Computed values

| Formula | Functional | Result |
|---|---|---|
| O on Y(0001) | HSE06 (our DFT code, free layers: 2, layers: 4, vacuum ang: 20) | adsorption energy ΔE_O at θ = 1/4 ML -6.61 eV; E_ads(O) from 1/4 to 1/2 ML -6.51 eV; differential E_ad of O (θ from 1/2 to 1 ML) -6.39 eV; change in work function at a coverage of 1/4 monolayer -0.02 eV |
| Σ9(221) grain boundary in Mo, second form, with its roomy atom taken out and S for its tight atom | PET-MAD (a learned potential) | mean segregation energy ΔE_seg per point defect -2.57 eV; excess volume per unit grain boundary area 0.539 angstrom |
| indium dopant replacing silicon at site 2 of atomic plane 3 (coordinated by 4 Si) at the interface between silicon and amorphous Ti0.50Si0.50, sample 10 | r2SCAN (VASP, relaxed) | impurity segregation energy from the bulk -1.09 eV; electron Schottky barrier shift Δφ_Bn 0.352 eV; volume change on adding the dopant 3.12 Å^3 |
| Sb in a void of the film (site 1, with 3 Ti and 5 Ge as neighbours) at a contact of amorphous Ti0.50Ge0.50 on Ge, sample 1 | r2SCAN meta-GGA | volume change on adding the dopant 7.46 Å^3; residual ΔE after dopant removal 8e-05 eV; abs(ΔV) remaining after removal of the dopant 0.24 Å^3 |
| Se_Si defect coordinated to 3 Co and 4 Si at site 2 in plane 1 of Si/a-Co0.50Si0.50 junction sample 1 | PET-MAD (a learned potential, unrelaxed) | impurity segregation energy from the bulk -0.499 eV |
| Cu Σ11(113) grain boundary with C at interstitial site 2 and C substituted at the loose site in a 4-fold supercell | r2SCAN meta-GGA | mean segregation energy ΔE_seg per point defect -0.831 eV; specific grain-boundary energy -0.272 J m-2; excess volume per unit grain boundary area 0.473 angstrom; resistance-area product 0.4513 fΩ m² |
| Si migration along the Si⁰–Si²⁺–O path at the Si(001)/SiO2 interface under +7.0% strain (model B, entry 46, Si–Si = 2.34 Å, ∠Si–O–Si = 150°) | HSE06 (CP2K, on relaxed structures, mesh: 4) | formation energy referenced to the atom in crystalline Si 3.18 eV; reaction energy of the hop 0.073 eV |
| Cu Σ19(116) GB with S substituting for Cu at the open site | PET-MAD (a learned potential) | mean segregation energy ΔE_seg per point defect 0.0509 eV; specific grain-boundary energy 0.806 J m-2; excess volume per unit grain boundary area 0.599 angstrom |